First-principles data

Task: estimate the HISS result for bismuth at the indium position in zinc blende InP (F$\bar{4}$3m, cubic) (spin magnetic moments of 1 and 0 μB in charge states +1 and 0, respectively) (remark: such values missed their lab check).
Answer: relaxation energy (charge +1, from the geometry of charge 0) 0.16 eV, Huang Rhys factor (charge +1, from the geometry of charge 0) 6.5, effective phonon energy (charge +1, along the +1/0 configuration coordinate) 23 meV, relaxation energy (charge 0, from the geometry of charge +1) 0.17 eV, Huang Rhys factor (charge 0, from the geometry of charge +1) 6.7 and effective phonon energy (charge 0, along the +1/0 configuration coordinate) 24 meV

Q: What does DD-r2SCAN give for carbon at the oxygen position neighboring lanthanum at the hafnium position in m-HfO$_{2}$ (4-coordinate O site, mean O–Hf bond length 2.20 Å, spin-only moments 0 μB (charge -1) and 1 μB (charge -2), charge -2 in a higher-lying local minimum) (remark: a lower electronic state was found; from an extrapolated curve; such values missed their lab check)?
A: The relaxation energy (charge -2, from the geometry of charge -1) is 2.90 eV and the Huang Rhys factor (charge -2, from the geometry of charge -1) is 97.

Q: What does HISS give for chlorine at the phosphorus position in zinc blende GaP (spin magnetic moments of 1 and 0 μB in charge states +1 and 0, respectively) (remark: one charge is never the lowest (negative U); such values missed their lab check)?
A: The relaxation energy (charge +1, from the geometry of charge 0) is 1.58 eV and the relaxation energy (charge 0, from the geometry of charge +1) is 0.53 eV.

Q: What does DD-r2SCAN give for indium at the gallium position neighboring a gallium vacancy in α-GaN (net spin moment: 2 μB for charge -1, 1 μB for charge -2, metastable defect configuration for charge -2) (remark: such values missed their lab check)?
A: The relaxation energy (charge -1, from the geometry of charge -2) is 0.58 eV, the Huang Rhys factor (charge -1, from the geometry of charge -2) is 13, the effective phonon energy (charge -1, along the -1/-2 configuration coordinate) is 37 meV, the relaxation energy (charge -2, from the geometry of charge -1) is 0.64 eV, the Huang Rhys factor (charge -2, from the geometry of charge -1) is 14 and the effective phonon energy (charge -2, along the -1/-2 configuration coordinate) is 40 meV.

Q: What does DFT-HSE06 give for copper at the silicon position in zinc blende Si$_{0.5}$Ge$_{0.5}$ (ordered compound, not a random alloy, M$_{tot}$(q = -1) = 0 μB, M$_{tot}$(q = -2) = 1 μB) (remark: the spin is unsure; such values missed their lab check)?
A: The relaxation energy (charge -1, from the geometry of charge -2) is 0.08 eV, the Huang Rhys factor (charge -1, from the geometry of charge -2) is 5.4, the effective phonon energy (charge -1, along the -1/-2 configuration coordinate) is 15 meV, the relaxation energy (charge -2, from the geometry of charge -1) is 0.08 eV, the Huang Rhys factor (charge -2, from the geometry of charge -1) is 5.4 and the effective phonon energy (charge -2, along the -1/-2 configuration coordinate) is 16 meV.

Task: estimate the DFT-r2SCAN result for manganese at the aluminum position in wurtzite AlN (P6$_{3}$mc, hexagonal) (spin magnetic moments of 2 and 3 μB in charge states +2 and +1, respectively) (remark: such values missed their lab check).
Answer: relaxation energy (charge +2, from the geometry of charge +1) 0.72 eV, Huang Rhys factor (charge +2, from the geometry of charge +1) 9.8, effective phonon energy (charge +2, along the +2/+1 configuration coordinate) 64 meV, relaxation energy (charge +1, from the geometry of charge +2) 0.81 eV, Huang Rhys factor (charge +1, from the geometry of charge +2) 11 and effective phonon energy (charge +1, along the +2/+1 configuration coordinate) 65 meV

Q: What does HISS give for nitrogen at the oxygen position neighboring interstitial hydrogen in β-Ga$_{2}$O$_{3}$ (3-coordinate O site, mean O–Ga bond length 1.87 Å, spin-only moments 0 μB (charge +2) and 1 μB (charge +1), charge +1 in a higher-lying local minimum) (remark: a lower electronic state was found; one charge is never the lowest (negative U); the pair isn't bound at some charges; such values missed their lab check)?
A: The relaxation energy (charge +2, from the geometry of charge +1) is 2.72 eV, the Huang Rhys factor (charge +2, from the geometry of charge +1) is 32, the effective phonon energy (charge +2, along the +2/+1 configuration coordinate) is 87 meV and the effective phonon energy (charge +1, along the +2/+1 configuration coordinate) is 36 meV.

Q: What does DFT-r2SCAN give for carbon at the oxygen position neighboring phosphorus at the silicon position in α-quartz SiO$_{2}$ (P3$_{2}$21, trigonal) (spin magnetic moments of 1 and 0 μB in charge states 0 and -1, respectively) (remark: such values missed their lab check)?
A: The relaxation energy (charge 0, from the geometry of charge -1) is 1.21 eV, the Huang Rhys factor (charge 0, from the geometry of charge -1) is 22, the effective phonon energy (charge 0, along the 0/-1 configuration coordinate) is 47 meV, the relaxation energy (charge -1, from the geometry of charge 0) is 1.22 eV, the Huang Rhys factor (charge -1, from the geometry of charge 0) is 21 and the effective phonon energy (charge -1, along the 0/-1 configuration coordinate) is 48 meV.

Q: What does HISS give for carbon at the oxygen position in MgO (Fm$\bar{3}$m, cubic) (spin magnetic moments of 0 and 1 μB in charge states +4 and +3, respectively) (remark: it has rearranged away from the named sites; one charge is never the lowest (negative U); an unsure charge correction; such values missed their lab check)?
A: The relaxation energy (charge +4, from the geometry of charge +3) is 2.43 eV, the Huang Rhys factor (charge +4, from the geometry of charge +3) is 31, the effective phonon energy (charge +4, along the +4/+3 configuration coordinate) is 78 meV, the relaxation energy (charge +3, from the geometry of charge +4) is 3.01 eV, the Huang Rhys factor (charge +3, from the geometry of charge +4) is 56 and the effective phonon energy (charge +3, along the +4/+3 configuration coordinate) is 50 meV.

Task: estimate the DD-r2SCAN result for palladium at the indium position in bixbyite In$_{2}$O$_{3}$ (Ia$\bar{3}$, cubic) (In site type: 6 × O at mean 2.18 Å, spin polarization 0 μB at q = +1 and 1 μB at q = 0) (remark: such values missed their lab check).
Answer: relaxation energy (charge +1, from the geometry of charge 0) 1.26 eV, Huang Rhys factor (charge +1, from the geometry of charge 0) 25, effective phonon energy (charge +1, along the +1/0 configuration coordinate) 48 meV, relaxation energy (charge 0, from the geometry of charge +1) 1.27 eV, Huang Rhys factor (charge 0, from the geometry of charge +1) 30 and effective phonon energy (charge 0, along the +1/0 configuration coordinate) 39 meV

Task: estimate the DD-r2SCAN result for selenium at the oxygen position in baddeleyite (ZrO$_{2}$) (O site type: 3 × Zr at mean 2.09 Å, spin polarization 1 μB at q = +1 and 0 μB at q = 0) (remark: it has rearranged away from the named sites; one charge is never the lowest (negative U); such values missed their lab check).
Answer: relaxation energy (charge +1, from the geometry of charge 0) 1.01 eV, Huang Rhys factor (charge +1, from the geometry of charge 0) 30, effective phonon energy (charge +1, along the +1/0 configuration coordinate) 27 meV, relaxation energy (charge 0, from the geometry of charge +1) 1.26 eV, Huang Rhys factor (charge 0, from the geometry of charge +1) 36 and effective phonon energy (charge 0, along the +1/0 configuration coordinate) 30 meV

Task: estimate the DFT-HSE06 result for silver at the hafnium position in ordered Hf$_{0.5}$Zr$_{0.5}$O$_{2}$ (Pc, monoclinic) (spin magnetic moments of 0 and 1 μB in charge states -1 and -2, respectively) (remark: such values missed their lab check).
Answer: relaxation energy (charge -1, from the geometry of charge -2) 1.00 eV, Huang Rhys factor (charge -1, from the geometry of charge -2) 20, effective phonon energy (charge -1, along the -1/-2 configuration coordinate) 42 meV, relaxation energy (charge -2, from the geometry of charge -1) 1.14 eV, Huang Rhys factor (charge -2, from the geometry of charge -1) 24 and effective phonon energy (charge -2, along the -1/-2 configuration coordinate) 41 meV

Q: What does DFT-HSE06 give for carbon at the nitrogen position in cubic BN (spin magnetic moments of 1 and 0 μB in charge states 0 and -1, respectively) (remark: from an extrapolated curve; such values missed their lab check)?
A: The relaxation energy (charge 0, from the geometry of charge -1) is 0.64 eV and the Huang Rhys factor (charge 0, from the geometry of charge -1) is 5.5.

Task: estimate the DFT-r2SCAN result for nitrogen at the sulfur position in zinc blende ZnS (F$\bar{4}$3m, cubic) (spin magnetic moments of 1 and 0 μB in charge states 0 and -1, respectively) (remark: one charge would lose its carrier to a band; from an extrapolated curve; such values missed their lab check).
Answer: relaxation energy (charge 0, from the geometry of charge -1) 0.18 eV

Task: estimate the DFT-HSE06 result for nitrogen at the oxygen position neighboring tin at the gallium position in ZnGaInO$_{4}$ (P2/m, monoclinic) (cation-ordered structure, O site coordinated by 2 Ga + 2 Zn (mean distance 2.03 Å), total magnetic moment 1 μB for q = +3 and 0 μB for q = +2) (remark: one charge is never the lowest (negative U); the pair isn't bound at some charges; such values missed their lab check).
Answer: relaxation energy (charge +3, from the geometry of charge +2) 1.18 eV, Huang Rhys factor (charge +3, from the geometry of charge +2) 37, effective phonon energy (charge +3, along the +3/+2 configuration coordinate) 28 meV, relaxation energy (charge +2, from the geometry of charge +3) 1.43 eV, Huang Rhys factor (charge +2, from the geometry of charge +3) 39 and effective phonon energy (charge +2, along the +3/+2 configuration coordinate) 34 meV

Q: What does DD-r2SCAN give for Ge on Si's site next to interstitial H in 4H-SiC (P63mc) (on the quasi-cubic site of Si, net spin 0 μB at charge +1 and 1 μB at charge 0, in a metastable form at charge +1) (remark: one charge is never the lowest (negative U); from an extrapolated curve; such values missed their lab check)?
A: The relaxation energy (charge 0, from the geometry of charge +1) is 1.63 eV.

Task: estimate the HISS result for a vacancy of N next to interstitial H in beta-Si3N4 (P63/m) (on the N site with 3 Si neighbours at a mean 1.74 Å, net spin 0 μB at charge 0 and 1 μB at charge -1, in a metastable form at charge 0) (remark: one charge is never the lowest (negative U); such values missed their lab check).
Answer: relaxation energy (charge 0, from the geometry of charge -1) 1.61 eV and relaxation energy (charge -1, from the geometry of charge 0) 1.46 eV

Q: What does HISS give for interstitial hydrogen in cubic BAs (F$\bar{4}$3m, cubic) (spin magnetic moments of 0 and 1 μB in charge states +1 and 0, respectively) (remark: such values missed their lab check)?
A: The relaxation energy (charge +1, from the geometry of charge 0) is 0.25 eV, the Huang Rhys factor (charge +1, from the geometry of charge 0) is 8.3, the effective phonon energy (charge +1, along the +1/0 configuration coordinate) is 30 meV, the relaxation energy (charge 0, from the geometry of charge +1) is 0.32 eV, the Huang Rhys factor (charge 0, from the geometry of charge +1) is 10 and the effective phonon energy (charge 0, along the +1/0 configuration coordinate) is 31 meV.

Task: estimate the HISS result for yttrium at the aluminum position neighboring an oxygen vacancy in alpha-Al$_{2}$O$_{3}$ (spin magnetic moments of 1 and 0 μB in charge states +3 and +2, respectively) (remark: such values missed their lab check).
Answer: relaxation energy (charge +3, from the geometry of charge +2) 1.59 eV, Huang Rhys factor (charge +3, from the geometry of charge +2) 25, effective phonon energy (charge +3, along the +3/+2 configuration coordinate) 57 meV, relaxation energy (charge +2, from the geometry of charge +3) 1.75 eV, Huang Rhys factor (charge +2, from the geometry of charge +3) 25 and effective phonon energy (charge +2, along the +3/+2 configuration coordinate) 63 meV

Q: What does DFT-HSE06 give for As on Ge's site next to C on Ge's site in diamond-cubic Ge (Fd-3m) (net spin 1 μB at charge 0 and 0 μB at charge -1) (remark: the pair isn't bound at some charges; such values missed their lab check)?
A: The relaxation energy (charge 0, from the geometry of charge -1) is 0.13 eV, the Huang Rhys factor (charge 0, from the geometry of charge -1) is 6.3, the effective phonon energy (charge 0, along the 0/-1 configuration coordinate) is 21 meV, the relaxation energy (charge -1, from the geometry of charge 0) is 0.12 eV, the Huang Rhys factor (charge -1, from the geometry of charge 0) is 5.7 and the effective phonon energy (charge -1, along the 0/-1 configuration coordinate) is 21 meV.

Task: estimate the HISS result for a substitutional beryllium impurity neighboring a lattice vacancy in C (Fd$\bar{3}$m, cubic) (spin magnetic moments of 1 and 2 μB in charge states -1 and -2, respectively) (remark: such values missed their lab check).
Answer: relaxation energy (charge -1, from the geometry of charge -2) 0.00 eV, Huang Rhys factor (charge -1, from the geometry of charge -2) 0.0039, effective phonon energy (charge -1, along the -1/-2 configuration coordinate) 60 meV, relaxation energy (charge -2, from the geometry of charge -1) 0.39 eV, Huang Rhys factor (charge -2, from the geometry of charge -1) 4.9 and effective phonon energy (charge -2, along the -1/-2 configuration coordinate) 80 meV

Task: estimate the DFT-HSE06 result for phosphorus at the silicon position in sinoite (Si$_{2}$N$_{2}$O) (spin magnetic moments of 1 and 0 μB in charge states 0 and -1, respectively) (remark: one charge is never the lowest (negative U); it has rearranged away from the named sites; such values missed their lab check).
Answer: relaxation energy (charge 0, from the geometry of charge -1) 2.56 eV and relaxation energy (charge -1, from the geometry of charge 0) 2.40 eV

Q: What does DFT-HSE06 give for tin at the zinc position neighboring interstitial hydrogen in wurtzite ZnO (net spin moment: 0 μB for charge +3, 1 μB for charge +2, metastable defect configuration for charge +3) (remark: one charge is never the lowest (negative U); the pair isn't bound at some charges; from an extrapolated curve; such values missed their lab check)?
A: The relaxation energy (charge +2, from the geometry of charge +3) is 0.80 eV.

Task: estimate the DD-r2SCAN result for phosphorus at the selenium position in 2H-WSe$_{2}$ (spin magnetic moments of 1 and 0 μB in charge states 0 and -1, respectively) (remark: depends on the cell's size; such values missed their lab check).
Answer: relaxation energy (charge 0, from the geometry of charge -1) 0.02 eV, Huang Rhys factor (charge 0, from the geometry of charge -1) 1.3, effective phonon energy (charge 0, along the 0/-1 configuration coordinate) 15 meV, relaxation energy (charge -1, from the geometry of charge 0) 0.03 eV, Huang Rhys factor (charge -1, from the geometry of charge 0) 1.6 and effective phonon energy (charge -1, along the 0/-1 configuration coordinate) 18 meV

Task: estimate the DFT-r2SCAN result for a substitutional aluminum impurity neighboring a substitutional platinum impurity in diamond cubic Si (Fd$\bar{3}$m, cubic) (spin magnetic moments of 0 and 1 μB in charge states +1 and 0, respectively) (remark: such values missed their lab check).
Answer: relaxation energy (charge +1, from the geometry of charge 0) 0.10 eV, Huang Rhys factor (charge +1, from the geometry of charge 0) 7.4, effective phonon energy (charge +1, along the +1/0 configuration coordinate) 14 meV, relaxation energy (charge 0, from the geometry of charge +1) 0.08 eV, Huang Rhys factor (charge 0, from the geometry of charge +1) 6.0 and effective phonon energy (charge 0, along the +1/0 configuration coordinate) 14 meV

Task: estimate the DFT-HSE06 result for Rh on Ga's site in GaAlSb2 (P-4m2) (an ordered alloy) (remark: a lower state may be missing; unreliable, as a larger cell changes the relaxation energy greatly).
Answer: relaxation energy (electron capture at charge +1) 0.28 eV and mean phonon energy (electron capture at charge +1) 14 meV

Q: What does DFT-r2SCAN give for Cu on Ti's site in anatase TiO2 (I41/amd) (net spin 2 μB at charge -1 and 1 μB at charge -2) (remark: such values missed their lab check)?
A: The relaxation energy (charge -1, from the geometry of charge -2) is 0.96 eV, the Huang Rhys factor (charge -1, from the geometry of charge -2) is 20, the effective phonon energy (charge -1, along the -1/-2 configuration coordinate) is 40 meV, the relaxation energy (charge -2, from the geometry of charge -1) is 0.76 eV, the Huang Rhys factor (charge -2, from the geometry of charge -1) is 20 and the effective phonon energy (charge -2, along the -1/-2 configuration coordinate) is 30 meV.

Task: estimate the DFT-r2SCAN result for yttrium at the calcium position in CaF$_{2}$ (Fm$\bar{3}$m, cubic) (spin magnetic moments of 0 and 1 μB in charge states +1 and 0, respectively) (remark: one charge is never the lowest (negative U); from an extrapolated curve; such values missed their lab check).
Answer: relaxation energy (charge 0, from the geometry of charge +1) 1.35 eV and Huang Rhys factor (charge 0, from the geometry of charge +1) 31

Task: estimate the DD-r2SCAN result for Ga on Ge's site in rutile GeO2 (P42/mnm) (net spin 1 μB at charge 0 and 0 μB at charge -1) (remark: from an extrapolated curve; such values missed their lab check).
Answer: relaxation energy (charge 0, from the geometry of charge -1) 1.34 eV and Huang Rhys factor (charge 0, from the geometry of charge -1) 30

Q: What does DD-r2SCAN give for sulfur at the arsenic position neighboring an arsenic vacancy in zinc blende GaAs (F$\bar{4}$3m, cubic) (spin magnetic moments of 1 and 0 μB in charge states +1 and 0, respectively) (remark: one charge is never the lowest (negative U); such values missed their lab check)?
A: The relaxation energy (charge 0, from the geometry of charge +1) is 0.33 eV.

Task: estimate the HISS result for carbon at the oxygen position in A-La$_{2}$O$_{3}$ (net spin moment: 1 μB for charge +5, 0 μB for charge +4, metastable defect configuration for charge +5) (remark: it has rearranged away from the named sites; one charge is never the lowest (negative U); an unsure charge correction; such values missed their lab check).
Answer: relaxation energy (charge +5, from the geometry of charge +4) 1.52 eV, Huang Rhys factor (charge +5, from the geometry of charge +4) 49, effective phonon energy (charge +5, along the +5/+4 configuration coordinate) 27 meV, relaxation energy (charge +4, from the geometry of charge +5) 1.79 eV, Huang Rhys factor (charge +4, from the geometry of charge +5) 48 and effective phonon energy (charge +4, along the +5/+4 configuration coordinate) 34 meV